{"compound": "gas-phase dissociation SiCl3(OAc)⁺ → SiCl3 + OAc⁺ (rearranged)", "method": "ωB97M-V//ωB97X-D3(BJ)", "remark": "not checked against measurements", "reaction energy for dissociation at 0 K [eV]": 2.50}
{"compound": "gas-phase dissociation SiF2(OMe)⁺ → SiF2⁺ + OCH3", "method": "ωB97M-V//ωB97X-D3(BJ)", "remark": "not checked against measurements", "reaction energy for dissociation at 0 K [eV]": 5.65}
{"compound": "gas-phase fragmentation of the InCl3⁻ anion to InCl2⁻ and atomic chlorine", "method": "ωB97M-V//ωB97X-D3(BJ)", "remark": "not checked against measurements", "reaction energy for dissociation at 0 K [eV]": 2.81}
{"compound": "the gas-phase dissociation InFCl2⁻ → InCl2⁻ + F", "method": "ωB97M-V//ωB97X-D3(BJ)", "remark": "not checked against measurements", "reaction energy for dissociation at 0 K [eV]": 3.61}
{"compound": "gas-phase fragmentation of the GeHCl2⁻ anion to GeCl2⁻ and atomic hydrogen", "method": "ωB97M-V//ωB97X-D3(BJ)", "remark": "not checked against measurements", "reaction energy for dissociation at 0 K [eV]": 2.86}
{"compound": "gas-phase dissociation 1,4-C6H4F2⁺ → C6H4F (SMILES Fc1cc[c]cc1) + F⁺", "system": "parent molecule: 1,4-difluorobenzene", "method": "ωB97M-V//ωB97X-D3(BJ)", "remark": "not checked against measurements", "reaction energy for dissociation at 0 K [eV]": 14.00}
{"compound": "the gas-phase dissociation Mn(MeCp)(CO)⁺ → Mn(MeCp)⁺ + CO", "method": "ωB97M-V//ωB97X-D3(BJ)", "remark": "not checked against measurements", "reaction energy for dissociation at 0 K [eV]": 1.16}
{"compound": "unimolecular decomposition of gaseous Rh(NH2)⁺ to NH2⁺ and atomic rhodium", "method": "ωB97M-V//ωB97X-D3(BJ)", "remark": "not checked against measurements; a ground state's spin is unsure; an atom's spin-orbit lowering may be too small", "reaction energy for dissociation at 0 K [eV]": 6.33}
{"compound": "gas-phase dissociation MoO2(OiPr)⁺ → MoO2⁺ + OiPr", "method": "ωB97M-V//ωB97X-D3(BJ)", "remark": "not checked against measurements", "reaction energy for dissociation at 0 K [eV]": 4.63}
{"compound": "the gas-phase dissociation WFCl⁺ → WF⁺ + Cl", "method": "ωB97M-V//ωB97X-D3(BJ)", "remark": "not checked against measurements", "reaction energy for dissociation at 0 K [eV]": 4.55}
{"compound": "reaction Nb(NH2)⁺(g) → Nb⁺(g) + NH2(g)", "method": "ωB97M-V//ωB97X-D3(BJ)", "remark": "not checked against measurements; an atom's spin-orbit lowering may be too small", "reaction energy for dissociation at 0 K [eV]": 3.98}
{"compound": "the gas-phase dissociation SiMe3(CH2Ph)⁺ → SiMe2(CH2Ph) + CH3⁺", "method": "ωB97M-V//ωB97X-D3(BJ)", "remark": "not checked against measurements", "reaction energy for dissociation at 0 K [eV]": 5.83}
{"compound": "gas-phase fragmentation of precursor ion [Zn(SiH3)]⁻ to product ion [SiH3]⁻ by neutral loss of Zn", "method": "ωB97M-V//ωB97X-D3(BJ)", "remark": "not checked against measurements", "reaction energy for dissociation at 0 K [eV]": 0.48}
{"compound": "separation of the isolated, weakly bound cluster anion CH3Cl⁻ into CH3 and Cl⁻", "method": "ωB97M-V//ωB97X-D3(BJ)", "remark": "not checked against measurements", "reaction energy for dissociation at 0 K [eV]": 0.16}
{"compound": "gas-phase dissociation SnMe2(OH)⁺ → SnMe(OH)⁺ + CH3", "method": "ωB97M-V//ωB97X-D3(BJ)", "remark": "not checked against measurements", "reaction energy for dissociation at 0 K [eV]": 2.88}
{"compound": "gas-phase dissociation Sn(CH2SiMe3)Cl3⁺ → SnCl3 + CH2SiMe3⁺ (rearranged)", "method": "ωB97M-V//ωB97X-D3(BJ)", "remark": "not checked against measurements; the ion is at best metastable", "reaction energy for dissociation at 0 K [eV]": -0.19}
{"compound": "bond cleavage in isolated ZrCl(NH2)3⁻ giving ZrCl(NH2)2⁻ + NH2", "method": "ωB97M-V//ωB97X-D3(BJ)", "remark": "not checked against measurements; the ion is at best metastable; a dipole-bound anion wouldn't show in this basis", "reaction energy for dissociation at 0 K [eV]": 3.70}
{"compound": "dissociation of GaCl2Br⁻ into GaCl2 and Br⁻ in the gas phase", "method": "ωB97M-V//ωB97X-D3(BJ)", "remark": "not checked against measurements", "reaction energy for dissociation at 0 K [eV]": 2.19}
{"compound": "reaction AuI⁺(g) → Au(g) + I⁺(g)", "method": "ωB97M-V//ωB97X-D3(BJ)", "remark": "not checked against measurements; includes a large, rough spin-orbit shift", "reaction energy for dissociation at 0 K [eV]": 3.65}
{"compound": "breakup of free SiO(OH)⁺ into the OH⁺ fragment ion and its neutral partner SiO", "method": "ωB97M-V//ωB97X-D3(BJ)", "remark": "not checked against measurements", "reaction energy for dissociation at 0 K [eV]": 6.36}
{"compound": "gas-phase dissociation AlCl2(OSiMe3)⁺ → AlCl2⁺ + OSiMe3", "method": "ωB97M-V//ωB97X-D3(BJ)", "remark": "not checked against measurements", "reaction energy for dissociation at 0 K [eV]": 4.13}
{"compound": "formation of the Br⁺ fragment ion from gaseous MoBr2(CO)3⁺ by neutral loss of MoBr(CO)3", "method": "ωB97M-V//ωB97X-D3(BJ)", "remark": "not checked against measurements", "reaction energy for dissociation at 0 K [eV]": 6.18}
{"compound": "gas-phase dissociation AlMe2(OEt)⁺ → AlMe2 + OEt⁺ (rearranged)", "method": "ωB97M-V//ωB97X-D3(BJ)", "remark": "not checked against measurements", "reaction energy for dissociation at 0 K [eV]": 2.30}
{"compound": "reaction MoOClBr⁺(g) → MoClBr⁺(g) + O(g)", "method": "ωB97M-V//ωB97X-D3(BJ)", "remark": "not checked against measurements", "reaction energy for dissociation at 0 K [eV]": 5.89}
{"compound": "dissociation of IrHCl⁻ into IrH and Cl⁻ in the gas phase", "method": "ωB97M-V//ωB97X-D3(BJ)", "remark": "not checked against measurements", "reaction energy for dissociation at 0 K [eV]": 2.54}
{"compound": "breakup of free ZnH(SH)⁺ into the SH⁺ fragment ion and its neutral partner ZnH", "method": "ωB97M-V//ωB97X-D3(BJ)", "remark": "not checked against measurements", "reaction energy for dissociation at 0 K [eV]": 4.49}
{"compound": "gas-phase dissociation IrMeF3⁺ → IrMeF2 + F⁺", "method": "ωB97M-V//ωB97X-D3(BJ)", "remark": "not checked against measurements", "reaction energy for dissociation at 0 K [eV]": 10.53}
{"compound": "gas-phase dissociation ZnH(OSiMe3)⁺ → ZnH⁺ + OSiMe3", "method": "ωB97M-V//ωB97X-D3(BJ)", "remark": "not checked against measurements", "reaction energy for dissociation at 0 K [eV]": 3.53}
{"compound": "the gas-phase dissociation HfCl2Br2⁺ → HfCl2Br⁺ + Br", "method": "ωB97M-V//ωB97X-D3(BJ)", "remark": "not checked against measurements", "reaction energy for dissociation at 0 K [eV]": 1.62}
{"compound": "gas-phase dissociation AgCl(CNMe)⁻ → Ag(CNMe) + Cl⁻", "system": "CNMe: methyl isocyanide", "method": "ωB97M-V//ωB97X-D3(BJ)", "remark": "not checked against measurements", "reaction energy for dissociation at 0 K [eV]": 1.60}
{"compound": "gas-phase dissociation SbPhCl2⁺ → SbPhCl⁺ + Cl", "method": "ωB97M-V//ωB97X-D3(BJ)", "remark": "not checked against measurements", "reaction energy for dissociation at 0 K [eV]": 1.80}
{"compound": "gas-phase fragmentation of the MoSCl⁻ anion to MoS⁻ and atomic chlorine", "method": "ωB97M-V//ωB97X-D3(BJ)", "remark": "not checked against measurements", "reaction energy for dissociation at 0 K [eV]": 4.94}